First-principles data

Within GGA-PBEsol, a freestanding sheet of Se2W is found to have a mean in-plane Young's modulus of the sheet of 125.8 N/m.

Within r2SCAN+rVV10, As2In3P (space group #44) is found to have a bulk modulus of 64 GPa.

Pb6O (space group P-31c) (-2% biaxial strain in the (0001) plane) was studied in MACE-MPA-0 (machine-learned potential), where its volume equals 27.4 Å³/atom.

Within LAK, Al3Zr4 (space group #191) ((0001) plane strained biaxially by +1.2%) is found to have a density of states within about 0.2 eV of the Fermi level of 0.398 states/eV per atom.